Simulation summary

clean GaN(10-10), band of the bend of NH bonded to three Ga (2 modes per cell) at the reacting site after the step H2O(g) → OH* + H* (at two bonded surface atoms (bare Ga and bare N)), 1.3 nm² cell | r²SCAN+rVV10 (remark: not checked against measurements; the product may have lower forms) | IR intensity per cell from the dynamic dipole normal to the surface: 14 km/mol